Q: What does HSE06 on r2SCAN geometries give for Mg on Ga's site at the Ga core of the 30° Shockley partial in GaAs (F-43m) (Burgers vector 1/6⟨112⟩, line along ⟨110⟩, glide plane (111), core structure: glide set, with its core atoms paired along the line, one defect per 16.0 Å of line) (remark: the same calculation in r2SCAN missed its lab check in Si; includes the potential of a charged line, which depends on the cell)?
A: The defect–dislocation binding energy for q = -1, positive for attraction is 0.22 eV.

Task: estimate the a collision-limit estimate on ωB97M-V//PBE0-D3(BJ) result for the gas-phase reaction Fe(C2H4)(CO)4 → Fe(CO)4 + C2H4 (remark: not checked against measurements; unsure, as CCSD(T) disagrees; a ground state's spin is unsure).
Answer: upper limit of log10 k∞ (k∞ in s⁻¹) at 200 °C 7.5, upper limit of log10 k∞ (k∞ in s⁻¹) at 300 °C 9.6 and upper limit of log10 k∞ (k∞ in s⁻¹) at 400 °C 11.1

Task: estimate the r²SCAN result for the S<sub>O</sub> defect in α-quartz SiO<sub>2</sub> (net spin 0 μB at charge +2 and 1 μB at charge +1) (remark: it has rearranged away from the named sites; the same atoms are lower as another defect; one charge would lose its carrier to a band; from an extrapolated curve; such values missed their lab check).
Answer: Franck–Condon relaxation energy in charge state +2 after a vertical transition from charge state +1 1.27 eV

Task: estimate the rev-vdW-DF2 result for SiO adsorbed on Mo(110) (remark: this method missed its lab check on binding energies).
Answer: G<sub>ads</sub> (harmonic), 10 Pa, 200 °C -2.12 eV, G<sub>ads</sub> (harmonic), 10 Pa, 300 °C -1.88 eV and G<sub>ads</sub> (harmonic), 10 Pa, 400 °C -1.63 eV